formula  symmetry  case  functional  remark  result  observed
La7RuPdTe2  Cm  neutral La vacancy (site 7 of 7), 33-atom cell, from the pure elements  DFT (PBE)  doubtful: it includes the strain energy of another functional's geometry  formation energy 1.60 eV  -
tetragonal germanium(IV) sulfide  I-42d  (110) facet, 9.8 Å thick film  PBEsol+D3(BJ)  doubtful: it includes the strain energy of another functional's geometry  surface energy per unit area 0.79 J m⁻²  -
α-stannous oxide  -  nanosheet, 4-layer slab  PBE+D3(BJ)  -  valence band maximum below the vacuum level 4.22 eV  SnO (P4/nmm): ionisation energy = 4.65 eV (film, p-type, measured in air, photoelectron spectroscopy in air)
HgPd2Pt  C2/m  (010) facet, 7.3 Å thick film  DFT (PBE)  -  surface energy per unit area 1.19 J m⁻²  -
Al9Nb2Ta  Immm  (001) facet, 17.2 Å thick film  WC  doubtful: it includes the strain energy of another functional's geometry  surface energy per unit area 2.19 J m⁻²  -
1T-platinum diselenide  P-3m1  -  r²SCAN+D3(BJ)  -  computed electronic band gap 0.00 eV  PtSe2 (1T, P-3m1): band gap = 0.62 eV (film, bilayer, scanning tunneling spectroscopy)
ordered ZnS0.8Se0.2  R3m  lithium substitutional on zinc (site 2 of 5), 5% Li-doped  rVV10  doubtful: the moment doesn't fit the electron count, so bands are partly filled on this k-mesh  computed largest Eg near the Fermi energy 1.344 eV; computed gap between the highest occupied and lowest unoccupied levels 0.000 eV  -
CdHgGa2Al2Te8  C2  -  DFT (PBE)  doubtful: it includes the strain energy of another functional's geometry  alloy formation enthalpy from the I-4 parent compounds HgGaAlTe4 and CdGaAlTe4 -0.055 meV atom⁻¹  -
Cd2HgS3  P3m1  neutral S vacancy (site 2 of 6), 36-atom cell, from the pure elements  MACE-MPA-0 (machine-learned potential)  -  formation energy 1.58 eV  -
zirconium orthosilicate  C2  -  r2SCAN meta-GGA  doubtful: it includes the strain energy of another functional's geometry  formation energy per atom -3.24 eV per atom  ZrSiO4 (zircon, I41/amd): formation enthalpy = -2035.5 kJ/mol, or -3.5161 eV/atom (298 K, drop solution calorimetry)
CuLaSb2  P4/nmm  (100) facet, 8.7 Å thick film  DFT (PBEsol)  -  D(E) averaged from about 0.2 eV below to about 0.2 eV above EF 0.376 states/eV per atom  -
BaP2Ru2  I4/mmm  -  DFT (PBEsol)  -  formation energy per atom -0.98 eV per atom  -
hexagonal indium zinc sulfide  P63mc  gallium substitutional on zinc, 1 out of 6  r²SCAN+D3(BJ)  -  a-axis lattice constant 3.874 Å; c-axis lattice parameter 24.68 Å; ⟨d⟩ from the doped site to its 4 NNs 2.312 Å; relative change in volume per atom 1.015 %  -
Ga3NO3  P63/m  (0001) facet, 4.7 Å thick film  HSE06@PBE  -  valence band maximum below the vacuum level 6.45 eV  -
ordered Sn0.1Si0.4Ge0.5  Cm  neutral silicon vacancy (site 2 of 4), periodic cell with 30 atoms  DFT (PBEsol)  -  D(E) averaged from about 0.4 eV below to about 0.4 eV above EF 0.209 states/eV per atom  -
ordered LiAl0.5Ga0.5I4  I-42m  -  PBE+D3(BJ)  -  formation energy per atom -0.87 eV per atom  -